Task: estimate the DFT (r2SCAN) result for MgTa2O6 [Imm2].
Answer: lowest q = 0 optical phonon frequency ν_opt (minus sign if imaginary) 77.32 cm⁻¹

Task: estimate the PET-OMat-S (machine-learned potential) result for Al5P3As2 [I-4m2].
Answer: G_VRH 43.26 GPa, E_Hill 109.0 GPa, second-order elastic constant C11 142.1 GPa, second-order elastic constant C12 29.50 GPa, second-order elastic constant C13 55.70 GPa and second-order elastic constant C33 114.9 GPa